When Ga3In6Ag [P21/c, monoclinic] is calculated with r²SCAN, the closest In–Ga contact distance is 2.79 angstrom and the closest Ag–In contact distance is 2.83 angstrom. When BiAu9Ca2 [R-3m, rhombohedral] is calculated with r²SCAN, the dNN(Au–Au) is 2.76 angstrom, the closest Ca–Au contact distance is 3.13 angstrom and the closest Au–Bi contact distance is 3.26 angstrom.